First-principles data

Crystal; Symmetry; System; Functional; Result
potassium hexabromoselenate(IV) (K2SeBr6); P4/mnc; Br self-interstitial; HSE06; "(+1/0) donor level above the valence band 1.68 eV; (+1/0) donor level below the conduction band 0.80 eV; (0/-1) acceptor level above the valence band 1.87 eV; (0/-1) acceptor level below the conduction band 0.60 eV"
VTeS2; P2/m; -; r2SCAN + spin-orbit coupling; "Te orbital moment for magnetization along the b axis 0.009 μB; orbital moment μL of Te for spins parallel to [1 0 −0.21] 0.006 μB"